r2SCAN gives interstitial H in a-InGaZnO4 cooled at a rate of 3 K ps⁻¹ (charge +1 (hydroxyl), O–In bond lengths 2.12 and 2.14 Å, H to next O 1.81 Å) (remark: a learned potential made the glass; this method's wavenumbers just missed their lab check) a harmonic O-H stretching frequency of 3406 cm⁻¹, an O–H distance of 0.980 Å and a Bader atomic charge of H of 0.61 e.